Calculated properties

## bixbyite indium(III) oxide, fluorine-zirconium pair (F_i–Zr_In), charge +1, spin 1/2, on the In site with 6 O at a mean 2.19 Å, about C1 symmetry, nucleus: In with 6 O at 2.11 to 2.33 Å, 2.33 Å from the atom with the most spin
HSE06 results
remark: a lower, rearranged state exists
e²Qq/h of ¹¹⁵In: 141 MHz
quadrupolar asymmetry parameter ηQ: 0.87
spin-up minus spin-down electron count in the atom's Voronoi cell: -0.003 electrons
integrated s spin density inside the atomic PAW sphere: -0.002 electrons
spin-up minus spin-down p occupation in the atom's PAW sphere: -0.003 electrons